Computed values

Q: What does DFT (r2SCAN) give for BaHf<sub>2</sub>O<sub>6</sub>Pb [P4/mmm, No. 123]?
A: The formation energy is -3.19 eV/atom.